Computed values

| Compound | Space group | Case | Functional | ρph(300 K) in the ab plane [μΩ·cm] | c-axis electron-phonon resistivity at 300 K [μΩ·cm] | Electron-phonon coupling constant λ | Electronic mean free path at T = 300 K [nm] |
|---|---|---|---|---|---|---|---|
| LaPt2Sn2 intermetallic | I4/mmm | - | r²SCAN | 12.24 | 36.30 | 0.401 | 9.507 |
| Sr2IrGa intermetallic | R3m | - | r²SCAN | 22.61 | 44.03 | 0.301 | 10.05 |
| Ti2Al3 intermetallic | P4/m | - | r²SCAN | 25.64 | 36.04 | 0.279 | 6.210 |
| BaV2P2 (barium vanadium phosphide) | I4/mmm | - | r²SCAN | 35.88 | 138.5 | 0.547 | 4.051 |
| W2AlC (tungsten aluminum carbide) | P63/mmc | - | r²SCAN | 29.52 | 50.49 | 0.796 | 3.166 |
| Mo3N2 (molybdenum nitride) | R-3c | - | r²SCAN | 41.87 | 66.20 | 0.889 | 2.528 |
| calcium pernitride | I4/mmm | - | GGA-PBEsol | 19.45 | 10.10 | 0.431 | 7.490 |
| Ir3Li intermetallic | P4/mmm | - | r²SCAN | 9.629 | 14.30 | 0.376 | 7.295 |
| ZrNb2AlC2 (zirconium niobium aluminum carbide) | P63/mmc | - | r²SCAN | 14.20 | 66.82 | 0.275 | 10.49 |
| Ba2PdCu | R3m | - | r²SCAN | 27.68 | 35.20 | 0.306 | 7.059 |
| Mo2H (molybdenum hydride) | I41/amd | on the lattice of V2H | GGA-PBEsol | 42.93 | 40.62 | 1.365 | 1.888 |
| ZrVB4 (zirconium vanadium boride) | P6/mmm | - | r²SCAN | 7.812 | 11.70 | 0.346 | 11.57 |